In-Zn-O in the amorphous phase (In:Zn at. ratio 1:5), Zn atom (bonded to 4 O; 3.38 Å from the defect) at an O vacancy holding two H (charge 0; as two H on metals; the missing O was bonded to 2 In and 2 Zn; nearest metals Zn at 2.1 Å, Zn at 2.1 Å, In at 2.2 Å, In at 2.8 Å and Zn at 3.2 Å) by HSE06 on r2SCAN geometries (remark: such values missed their lab check; a learned potential made the glass) → quadrupole coupling C_Q of ⁶⁷Zn -19.0 MHz
Ga-Zn-O in the amorphous phase (Ga:Zn at. ratio 1:5), Zn atom (bonded to 4 O; 3.65 Å from the defect) at interstitial H (charge -1; as H on metal; nearest metals Zn at 1.7 Å, Ga at 1.8 Å, Zn at 2.2 Å, Zn at 3.0 Å and Zn at 3.1 Å) by DFT (r2SCAN) (remark: such values missed their lab check; a learned potential made the glass; usually not the lowest form at this charge) → quadrupole coupling C_Q of ⁶⁷Zn 25.0 MHz, field-gradient asymmetry η 0.50